Computed values

We ran TM on TlSe-type In0.5Ga0.5Te (ε_[100] = +1%, uniaxial) and found that its calculated band gap is 0.0 eV.
We ran DD-r2SCANH on orthorhombic Al3N2As (Cmc21) (ε_biax = +2.25% in the (001) plane, all other strains zero) and found that its calculated band gap is 2.9 eV.
When rhombohedral Hf4C3 (R-3m) is calculated with HSE, the calculated band gap is 0.0 eV.
We ran DD-r2SCANH on tetragonal ordered AlAs0.8Sb0.2 (I-4) (ε_[001] = +1.5%, uniaxial) and found that its calculated band gap is 2.1 eV.